Computed values

Crystal, Symmetry, System, Theory, Remark, Result
ordered PbSe₀.₅Te₀.₅, "I4₁/amd, no. 141", "(100) slab, 15.7 Å slab", HISS+SOC, -, IP 4.77 eV
Ti₂Ni₂Zn₃ intermetallic, "R3̄m, no. 166", "cobalt substitutional on nickel, 1 of 8 replaced", r2SCAN+rVV10, -, mean density of states in a window of roughly ±0.4 eV centred on E_F 0.450 states/eV per atom
scandium gallium aluminum nitride ScGaAl₄N₆, "P3m1, no. 156", "neutral aluminum vacancy (site 3 of 4), supercell of 36 atoms", PBEsol, -, theoretical widest DOS gap near the Fermi level E_F 1.842 eV; theoretical E_LUMO − E_HOMO 0.044 eV
ordered Cd₀.₁₂₅Zn₀.₈₇₅O, "Pmm2, no. 25", -, r2SCAN, -, unit-cell edge length a 3.253 Å; unit-cell edge length b 13.13 Å; c lattice constant 4.594 Å
indium gallium aluminum arsenide In₂GaAlAs₄, "P4̄m2, no. 115", "neutral gallium vacancy, relative to the pure elements, supercell of 32 atoms", r2SCAN, -, formation energy E_f 3.69 eV
Ti₅Ru intermetallic, "P6₃/mmc, no. 194", -, PET-OMat-S (machine-learned potential), -, incompressibility 126 GPa
Mg₄Ag₃In intermetallic, "P4/mmm, no. 123", "neutral indium vacancy, relative to the pure elements, supercell of 64 atoms", MS-PBEl, doubtful: it includes the strain energy of another functional's geometry, formation energy E_f 0.45 eV
lanthanum gallium germanide La₃Ga₃Ge, "Imm2, no. 44", -, r2SCAN, -, unit-cell edge length a 4.220 Å; unit-cell edge length b 4.534 Å; c lattice constant 19.08 Å; mass density 6.353 g/cc; avg. NN distance r_NN 2.829 Å; shortest nearest-neighbor distance 2.505 Å
Ca₇Pd₂Au₂ intermetallic, "Imm2, no. 44", -, MACE-MPA-0 (machine-learned potential), -, Voigt–Reuss–Hill shear modulus 14.07 GPa; modulus of elasticity (Hill average) 37.15 GPa; Voigt-Reuss-Hill Poisson ratio ν_VRH 0.320; longitudinal wave speed c_L in a polycrystal 3.353 km/s; v_t (polycrystal) 1.725 km/s; Θ_D (elastic) 188.7 K
Ba2CuO3, Immm, "Bi substituting for Cu, 1 in 5", r2SCAN, -, substitution energy 0.49 eV
SnMoO4, I41md, "Ta substituting for Mo, 1 in 4", r2SCAN+D3(BJ), "not the ground state; doubtful: the average over energy may be far from the value at the Fermi level itself, and can even change the other way", mean density of states in a window of roughly ±0.4 eV centred on E_F 0.128 states/eV per atom
Al₃In₂P₃Sb₂, "Imm2, no. 44", -, r2SCAN+rVV10, doubtful: it includes the strain energy of another functional's geometry, ΔH_mix relative to In₅P₃Sb₂ (Imm2) and Al₅P₃Sb₂ (Imm2) 5.733 meV/atom